Calculated properties

Compound; Space group; Method; Result
orthorhombic ScNiAl4; Cmcm; r²SCAN; volume per atom 16.0 A^3/atom
Sc4Ir7Ga6; Im-3m; r²SCAN; "principal component of the electric field gradient at the scandium site 6.23 ×10²¹ V/m²; electric field gradient asymmetry η at the scandium nucleus 0.00; magnitude of the Sc quadrupole coupling constant 33.1 MHz; highest NQR transition frequency for Sc 7.10 MHz; principal component of the electric field gradient at the gallium site -1.99 ×10²¹ V/m²; electric field gradient asymmetry η at the gallium nucleus 0.00"
RbAg(SO4)2; C2/m; r²SCAN shifted to the HSE06 gap; "long-wavelength refractive index 2.16; electronic dielectric constant 4.65; n(589 nm) 3.20; long-wavelength birefringence 0.750; birefringence value (Δn) at λ = 589 nm 3.272; direct optical absorption onset E_onset at 1 μm⁻¹ 1.72 eV"
tetragonal La12MgAl3; P4/mmm; r²SCAN; "ε_2 at 0.5 eV excluding the intraband (Drude) term 58; ε_2 at 0.75 eV excluding the intraband (Drude) term 42; ε_2 at 1 eV excluding the intraband (Drude) term 45; ε_2 at 1.25 eV excluding the intraband (Drude) term 41; ε_2 at 1.5 eV excluding the intraband (Drude) term 36; ε_2 at 2 eV excluding the intraband (Drude) term 26"